{"formula": "ScPtAgIn", "sg": "F-43m", "xc": "GGA-PBEsol", "elastic modulus C44 [GPa]": 68.96, "Hill-averaged Poisson ratio": 0.377}
{"formula": "MgInAlO4", "sg": "Cm", "xc": "r2SCAN meta-GGA", "unit cell dimension a [Å]": 10.30, "b-axis length [Å]": 6.071, "c lattice constant [Å]": 5.998}
{"formula": "Cu2InFeSe4", "sg": "I-42m", "case": "Cd substituting for Cu, 1 in 8", "xc": "r2SCAN meta-GGA", "substitutional energy [eV]": -0.68}
{"formula": "H4FeNBr3", "sg": "P6_3", "xc": "SOGGA", "largest single-site spin moment (m_max) [μB]": 3.468}
{"formula": "Ni3Sn2", "sg": "C2/m", "case": "arsenic-on-tin substitution (6-fold site), substituted fraction x = 1/12", "xc": "PET-OMAD-S (machine-learned potential)", "substitutional energy [eV]": 0.26}
{"formula": "CuP4(010) surface", "sg": "P2_1/c", "case": "film thickness 4.8 Å", "xc": "GGA-PBEsol", "surface energy [J m-2]": 0.87}
{"formula": "MgZrIrIn", "sg": "F-43m", "case": "mercury-on-indium substitution, substituted fraction x = 1/8", "xc": "HSE06 hybrid DFT", "remark": "doubtful: the k-mesh, or the interpolation on it, may be too coarse", "calculated widest gap in the density of states around EF [eV]": 0.974}
{"formula": "Ta2RhAl3", "sg": "P63/mmc", "case": "Nb substituting for Ta, 1 in 12", "xc": "GGA-PBEsol", "substitutional energy [eV]": -0.14}
{"formula": "Au4Cu", "sg": "I4/m", "xc": "EAM (force field)", "volume [A^3/atom]": 15.6}
{"formula": "Rb2SnZn2Te4", "sg": "C2/m", "xc": "PET-MAD-S 1.6 (machine-learned potential)", "bulk modulus B [GPa]": 21}
{"formula": "CaBi2O4", "sg": "Fdd2", "xc": "r2SCAN meta-GGA", "effective mass of electrons [m₀]": 0.48}
{"formula": "YFeIrSi2", "sg": "I-4m2", "xc": "GGA-PBEsol", "bulk modulus B [GPa]": 172}
{"formula": "SrY2S3", "sg": "P-3m1", "case": "P substituting for S (next to 6 Y), 1 in 12", "xc": "r2SCAN meta-GGA", "density of states within about 0.4 eV of the Fermi energy [states/eV per atom]": 0.285}
{"formula": "CaYSn2", "sg": "P4/mmm", "case": "arsenic-on-tin substitution, substituted fraction x = 1/16", "xc": "r2SCAN meta-GGA", "unit cell dimension a [Å]": 3.529, "c lattice constant [Å]": 8.727, "average nearest-neighbor distance at the 12-coordinate dopant site [Å]": 3.369, "per-atom volume change ΔV/V0 [%]": -0.477}
{"formula": "ScNi", "case": "(110) film, ca. 9 Å thick", "xc": "HSE06 hybrid DFT", "calculated band gap [eV]": 0.00}
{"formula": "PtPd8Zn2", "sg": "C2/m", "xc": "mBEEF", "density of states within about 0.4 eV of the Fermi energy [states/eV per atom]": 0.910}
{"formula": "ZnSb2", "sg": "P4_32_12", "xc": "GGA-PBEsol", "calculated minimum direct band gap [eV]": 0.753}
{"formula": "Mn3Ga2Al2(100) surface", "sg": "C2/m", "case": "film thickness 4.0 Å", "xc": "GGA-PBEsol", "work function φ [eV]": 4.30}
{"formula": "TaMo2", "sg": "P4/mmm", "case": "(110) surface, 9.0 Å film", "xc": "GGA-PBEsol", "remark": "doubtful", "density of states within about 0.2 eV of the Fermi energy [states/eV per atom]": 0.762}
{"formula": "MgCd2SSe2", "sg": "Cmc21", "case": "(010) surface, 3.6 Å film", "xc": "HISS", "remark": "doubtful: it includes the strain energy of another functional's geometry", "surface energy [J m-2]": 0.33}
{"formula": "rock-salt KBr", "sg": "Fm-3m", "case": "(001) surface, 13.1 Å film", "xc": "evGW0@PBEsol", "remark": "doubtful", "calculated minimum direct band gap [eV]": 7.598, "measured": "bulk KBr (NaCl structure, Fm-3m): band gap = 7.5 eV (approximate value)"}
{"formula": "RuAlGa", "sg": "Fdd2", "xc": "PET-OMat-S+D3(BJ) (machine-learned potential)", "ΔHf [eV atom⁻¹]": -0.56}
{"formula": "fcc platinum(001) surface", "case": "film thickness 9.8 Å", "xc": "GGA-PBEsol", "work function φ [eV]": 5.80, "measured": "Pt (Fm-3m): work function = 5.36 eV (average over surfaces)"}
{"formula": "BaLaSi2(100) surface", "sg": "Cmcm", "case": "film thickness 6.8 Å", "xc": "r2SCAN meta-GGA", "surface energy [J m-2]": 0.98}
{"formula": "Ta2RuCoSi2(11-20) surface", "sg": "R-3m", "case": "film thickness 5.9 Å", "xc": "BEEF-vdW", "remark": "doubtful: it includes the strain energy of another functional's geometry", "surface energy [J m-2]": 2.01}
{"formula": "Te2As2S", "sg": "P-1", "case": "sheet, 1 layer", "xc": "DFT-LDA", "remark": "doubtful: it includes the strain energy of another functional's geometry", "ΔHf [eV atom⁻¹]": 0.06}
{"formula": "CaAg2ZnF8", "sg": "C2/m", "xc": "HSE06 hybrid DFT", "remark": "doubtful: it includes the strain energy of another functional's geometry", "ΔHf [eV atom⁻¹]": -2.08}
{"formula": "Sc3PdCu8", "sg": "P3m1", "case": "neutral scandium vacancy (next to 12 Cu, 1 Pd and 3 Sc), 36-atom supercell, referenced to the pure elements", "xc": "PET-OMat-S (machine-learned potential)", "E_form [eV]": 2.22}
{"formula": "ZnIr2Pd5", "sg": "Imma", "xc": "r2SCAN meta-GGA", "density of states within about 0.4 eV of the Fermi energy [states/eV per atom]": 1.116}
{"formula": "YF3", "sg": "P-3c1", "case": "(0001) surface, 3.5 Å film", "xc": "GGA-PBEsol", "surface energy [J m-2]": 0.48}
{"formula": "Hf6MnAs2", "sg": "P-62m", "xc": "HSE06 hybrid DFT", "calculated band gap [eV]": 0.00}
{"formula": "VIr6Rh", "sg": "P4/mmm", "case": "neutral vanadium antisite on the iridium site (next to 8 Ir, 2 Rh and 2 V), supercell size: 32 atoms", "xc": "GGA-PBEsol", "density of states within about 0.4 eV of the Fermi energy [states/eV per atom]": 0.888}